First-principles data

Pt2Cu3Ga in C2/c, No. 15 was studied in DFT-r2SCAN, where its gallium electric field gradient (Vzz) equals 7.79 ×10²¹ V/m², its EFG asymmetry (Ga) equals 0.07, its magnitude of the Ga quadrupole coupling constant equals 32.2 MHz and its highest ν_NQR(Ga) equals 16.1 MHz.
Within DFT-r2SCAN, Na2Pb2Ge2O7 in P-3, No. 147 is found to have a germanium electric field gradient (Vzz) of 10.8 ×10²¹ V/m², an EFG asymmetry (Ge) of 0.00, a magnitude of the Ge quadrupole coupling constant of 51.2 MHz and a highest ν_NQR(Ge) of 8.54 MHz.